Simulation summary

In3CuSb2Te2 (P-4m2) / r2SCAN+rVV10 / bulk modulus 49 GPa
Pt2Te3 (R-3m) / r2SCAN+rVV10 / bulk modulus 64 GPa
Zn4TeS3 (P-43m) / r2SCAN+rVV10 / bulk modulus 71 GPa
MnVB3 (Cmcm) / r²SCAN / bulk modulus 264 GPa
BSe (R-3m) / r2SCAN+rVV10 / bulk modulus 51 GPa
Ti2GeN (P63/mmc) / r²SCAN / bulk modulus 180 GPa
Tb2BaSe4 (Pnma) / r²SCAN / bulk modulus 55 GPa
Au2CdO4 (I41/amd) / r2SCAN+U / bulk modulus 56 GPa
joegoldsteinite (Cr2MnS4) / r²SCAN / bulk modulus 88 GPa
CoAsS (P213) / r2SCAN+rVV10 / bulk modulus 148 GPa
AlI3O9 (P63) / r²SCAN / bulk modulus 40 GPa
Ta8RaO14 (Pbam) / r²SCAN / bulk modulus 205 GPa
In3AuO6 (P-1) / r²SCAN / bulk modulus 171 GPa
Ni4Mn (Cmmm) / r²SCAN / bulk modulus 195 GPa
CoCrO4 (Cmcm) / r2SCAN+U / bulk modulus 79 GPa
HfZn2O4 (C2/m) / r²SCAN / bulk modulus 111 GPa
FeCuO3 (Cmmm) / r2SCAN+U / bulk modulus 174 GPa
scheelite-type MoEuO4 / r2SCAN+U+rVV10 / bulk modulus 83 GPa
MnIrS4 (P21/c) / r²SCAN / bulk modulus 176 GPa
Sn2ZnMgSb4 (I-4) / r2SCAN+rVV10 / bulk modulus 46 GPa
In2AuDy (I4/mmm) / r²SCAN / bulk modulus 75 GPa
tetradymite (Bi2Te2S) (R-3m) / r2SCAN+D4 / bulk modulus 28 GPa
Te2SO7 (Pmn21) / r2SCAN+rVV10 / bulk modulus 38 GPa
Co2TeSeBr2 (Pmm2) / r2SCAN+rVV10 / bulk modulus 36 GPa